Computed values

With rev-vdW-DF2, we obtain for a 4-layer stack of BN in Ab Bc Ab Bc stacking (sites lettered from the bottom, anions in capitals) (remark: not checked against measurements) a VBM energy with the top-side vacuum level set to zero of -5.903 eV and an E$_{CBM}$ − E$_{vac}$ (top side) of -1.590 eV.
Calculations on a bilayer of WSSe (S-W-Se from the bottom) on MoSe2 in AbA CbC stacking (sites lettered from the bottom, anions in capitals, strained to a common lattice) with LDA (remark: not checked against measurements) yield a VBM energy with the top-side vacuum level set to zero of -4.770 eV and an E$_{CBM}$ − E$_{vac}$ (top side) of -3.625 eV.
Calculations on a 5-layer stack of WSe2 in AbA BcB CaC AcA CaC stacking (sites lettered from the bottom, anions in capitals) with HSE06 on r²SCAN+rVV10 geometries (remark: not checked against measurements) yield an absolute Γ-point VBM position (referenced to the vacuum above) of -5.256 eV, a layer 1 character of the valence-band maximum (bottom layer = 1) of 3 %, a layer 2 character of the valence-band maximum (bottom layer = 1) of 18 %, a layer 3 character of the valence-band maximum (bottom layer = 1) of 39 %, a layer 4 character of the valence-band maximum (bottom layer = 1) of 33 % and a layer 5 character of the valence-band maximum (bottom layer = 1) of 8 %.
Calculations on a MoSSe/MoSe$_2$ heterobilayer with AbA BaB stacking (MoSSe on top, Se-Mo-S from bottom to top) (sites lettered from the bottom, anions in capitals, strained to a common lattice) with LDA (remark: not checked against measurements) yield a VBM energy with the top-side vacuum level set to zero of -6.019 eV and an E$_{CBM}$ − E$_{vac}$ (top side) of -4.899 eV.
Calculations on a parallel bilayer of H-MoTe2 in AbA BcB stacking (at +2% biaxial strain, sites lettered from the bottom, anions in capitals) with HSE06 on r²SCAN+rVV10 geometries (remark: not checked against measurements) yield an absolute Γ-point VBM position (referenced to the vacuum above) of -5.131 eV, a layer 1 character of the valence-band maximum (bottom layer = 1) of 47 %, a layer 2 character of the valence-band maximum (bottom layer = 1) of 53 %, an E$_{CBM}$(K) − E$_{vac}$ (top side) of -4.036 eV, a layer-projected weight of the conduction band minimum (CBM) on layer 1 from the bottom of 100 % and a layer-projected weight of the conduction band minimum (CBM) on layer 2 from the bottom of 0.00 %.
With r²SCAN+rVV10, we obtain for a bilayer of WSSe (S-W-Se from the bottom) on MoSSe (Se-Mo-S from the bottom) in AbA BaB stacking (sites lettered from the bottom, anions in capitals, strained to a common lattice) (remark: not checked against measurements) an absolute Γ-point VBM position (referenced to the vacuum above) of -4.838 eV, a layer 1 character of the valence-band maximum (bottom layer = 1) of 43 %, a layer 2 character of the valence-band maximum (bottom layer = 1) of 57 %, an E$_{CBM}$(K) − E$_{vac}$ (top side) of -3.824 eV, a layer-projected weight of the conduction band minimum (CBM) on layer 1 from the bottom of 100 % and a layer-projected weight of the conduction band minimum (CBM) on layer 2 from the bottom of 0.00 %.
With rev-vdW-DF2, we obtain for a 5-layer stack of WS2 in AbA CaC BcB CbC BcB stacking (sites lettered from the bottom, anions in capitals) (remark: not checked against measurements) a VBM energy with the top-side vacuum level set to zero of -5.329 eV and an E$_{CBM}$ − E$_{vac}$ (top side) of -4.285 eV.
With rev-vdW-DF2 with spin-orbit coupling, we obtain for a BN monolayer on a polar CuInP$_2$Se$_6$ monolayer (√7×√7 on 1×1 cells, rotated by 19°, the polar layer strained to fit, the polar layer's dipole away from BN, which lies on its side without the Cu) (remark: not checked against measurements) a valence band maximum relative to the vacuum above (at Γ in the supercell's folded zone) of -5.867 eV, a layer 1 character of the valence-band maximum (bottom layer = 1) of 100 %, a layer 2 character of the valence-band maximum (bottom layer = 1) of 0.00 %, a conduction band minimum at the supercell Γ point relative to the vacuum level above of -5.174 eV, a layer-projected weight of the conduction band minimum (CBM) on layer 1 from the bottom of 100 % and a layer-projected weight of the conduction band minimum (CBM) on layer 2 from the bottom of 0.00 %.
Calculations on a van der Waals stack of two oppositely oriented PtSe$_2$ monolayers in the AbC AcB arrangement (sites lettered from the bottom, anions in capitals) with rev-vdW-DF2 with spin-orbit coupling (remark: not checked against measurements) yield a VB maximum position w.r.t. the vacuum above the slab (at 0.24 of the Γ→K segment) of -5.152 eV, a layer 1 character of the valence-band maximum (bottom layer = 1) of 54 %, a layer 2 character of the valence-band maximum (bottom layer = 1) of 46 %, an E$_C$ − E$_{vac}$ (vacuum above, CBM at k = Γ + 0.50(M − Γ)) of -4.725 eV, a layer-projected weight of the conduction band minimum (CBM) on layer 1 from the bottom of 43 % and a layer-projected weight of the conduction band minimum (CBM) on layer 2 from the bottom of 57 %.
Calculations on a stack of MoSe2, WSe2 and WSe2 (bottom to top) in AbA CaC BcB stacking (sites lettered from the bottom, anions in capitals, strained to a common lattice) with HSE06 on r²SCAN+rVV10 geometries (remark: not checked against measurements) yield an absolute Γ-point VBM position (referenced to the vacuum above) of -5.278 eV, a layer 1 character of the valence-band maximum (bottom layer = 1) of 17 %, a layer 2 character of the valence-band maximum (bottom layer = 1) of 62 %, a layer 3 character of the valence-band maximum (bottom layer = 1) of 21 %, an E$_{CBM}$(K) − E$_{vac}$ (top side) of -3.695 eV and a layer-projected weight of the conduction band minimum (CBM) on layer 1 from the bottom of 100 %.
With optB86b-vdW, we obtain for a BN monolayer on a polar CuBiP$_2$Se$_6$ monolayer (√7×√7 on 1×1 cells, rotated by 19°, the polar layer strained to fit, the polar layer's dipole away from BN, which lies on its side without the Cu) (remark: not checked against measurements) a VBM energy with the top-side vacuum level set to zero of -5.803 eV and an E$_{CBM}$ − E$_{vac}$ (top side) of -4.640 eV.
Calculations on parallel-stacked bilayer SnSe$_2$ (AbC AbC) (sites lettered from the bottom, anions in capitals) with HSE06 on r²SCAN+rVV10 geometries (remark: not checked against measurements) yield a valence-band maximum (VBM) aligned to the vacuum above the slab (at a fraction 0.29 of the Γ→M line) of -6.495 eV, a layer 1 character of the valence-band maximum (bottom layer = 1) of 50 %, a layer 2 character of the valence-band maximum (bottom layer = 1) of 50 %, a conduction band minimum at M relative to the top vacuum level of -5.145 eV, a layer-projected weight of the conduction band minimum (CBM) on layer 1 from the bottom of 50 % and a layer-projected weight of the conduction band minimum (CBM) on layer 2 from the bottom of 50 %.
With HSE06 on r²SCAN+rVV10 geometries, we obtain for a single CuInP$_2$S$_6$-type layer of CuInP$_2$S$_6$ (at -4% biaxial strain, relaxed from a polar start, dipole pointing up) (remark: not checked against measurements) an absolute Γ-point VBM position (referenced to the vacuum above) of -6.211 eV and an E$_C$(Γ) − E$_{vac}$,top of -3.179 eV.
Calculations on the WSe$_2$ monolayer supported on a polar α-In$_2$Se$_3$-like In$_2$S$_3$ monolayer (2×2 on √3×√3 cells, rotated by 30°, the polar layer strained to fit, the polar layer's dipole towards WSe2, which lies on its fourfold side) with r²SCAN+rVV10 (remark: not checked against measurements) yield a valence band maximum relative to the vacuum above (at K in the supercell's folded zone) of -5.349 eV, a layer 1 character of the valence-band maximum (bottom layer = 1) of 0.00 %, a layer 2 character of the valence-band maximum (bottom layer = 1) of 100 %, a conduction band minimum at the supercell Γ point relative to the vacuum level above of -3.938 eV, a layer-projected weight of the conduction band minimum (CBM) on layer 1 from the bottom of 94 % and a layer-projected weight of the conduction band minimum (CBM) on layer 2 from the bottom of 6 %.
Calculations on a bilayer of WSSe (S-W-Se from the bottom) in AbA CbC stacking (sites lettered from the bottom, anions in capitals) with optB86b-vdW (remark: not checked against measurements) yield a VBM energy with the top-side vacuum level set to zero of -4.569 eV and an E$_{CBM}$ − E$_{vac}$ (top side) of -3.475 eV.
Calculations on AbA/BcB/AbA/BaB-stacked 4L MoSe$_2$ (sites lettered from the bottom, anions in capitals) with r²SCAN+rVV10 (remark: not checked against measurements) yield an absolute Γ-point VBM position (referenced to the vacuum above) of -5.224 eV, a layer 1 character of the valence-band maximum (bottom layer = 1) of 12 %, a layer 2 character of the valence-band maximum (bottom layer = 1) of 48 %, a layer 3 character of the valence-band maximum (bottom layer = 1) of 34 %, a layer 4 character of the valence-band maximum (bottom layer = 1) of 6 % and a vacuum-aligned CBM at fractional position 0.56 along Γ→K (top-side vacuum reference) of -4.102 eV.